α-Al2O3 in R-3c, interstitial O, charge +2, spin 1, about C1 symmetry, nucleus: Al with 6 O at 1.77 to 1.94 Å, 1.87 Å from the atom with the most spin | HSE (remark: a lower, rearranged state exists; the ground state is unsure; the isotropic part lacks core polarization) | aluminum-27 A-tensor principal value closest to zero -7.96 MHz | aluminum-27 A-tensor principal value ranked second by magnitude -12.4 MHz | principal ²⁷Al hyperfine coupling of largest magnitude -12.6 MHz